| Compound | Symmetry | Case | Functional | Remark | Result |
|---|---|---|---|---|---|
| elemental chromium | Pm-3n | copper on a lattice site (Cu_Cr) (12-fold site), 1 in every 32 substituted | r²SCAN | - | ΔE_sub 0.76 eV |
| Co4Pt4Ni | I4/mmm | (100) slab, t_film = 7.9 Å | LDA | - | electronic density of states near the Fermi level (within about 0.2 eV) 1.292 states/eV per atom; spin polarisation in the vicinity of the Fermi level -44.15 %; highest spin magnetic moment among all atomic sites 1.935 μB |
| Zr4In2N | I41/amd | (110) surface, 7.8 Å film | LDA | doubtful: it includes the strain energy of another functional's geometry | γ_surf 2.06 J/m2 |
| YScTi2O7 | C2 | N substituting for O (site 3 of 4), 14.3% N | r²SCAN | - | lattice parameter a 6.607 Å; lattice parameter b 9.205 Å; c 5.265 Å; average distance from the dopant site to its 2 nearest neighbors 1.905 Å; lattice volume change on a per-atom basis 2.269 % |
| TaMoCo4Pt2 | Amm2 | neutral molybdenum-on-tantalum antisite (Mo_Ta), calculated in a cell of 32 atoms | BEEF-vdW | - | electronic density of states near the Fermi level (within about 0.4 eV) 0.841 states/eV per atom; spin polarisation in the vicinity of the Fermi level -13.74 %; total magnetic moment per cell 10.51 μB; highest spin magnetic moment among all atomic sites 0.847 μB |
| Si3CGe2 | P3m1 | neutral germanium vacancy (V_Ge) (site 1 of 2), calculated in a cell of 24 atoms | GGA-PBEsol | - | electronic density of states near the Fermi level (within about 0.4 eV) 0.251 states/eV per atom |
| Ta8Rh | I4/mmm | (110) slab, t_film = 13.6 Å | LDA | - | electronic density of states near the Fermi level (within about 0.2 eV) 0.936 states/eV per atom |
| CsGaH4 | Pnma | (100) slab, t_film = 14.8 Å | HISS+SOC | doubtful: the cells may differ in a second way, such as a distortion that only some of them made, so their differences needn't come from the stated change | calculated smallest direct gap 6.274 eV |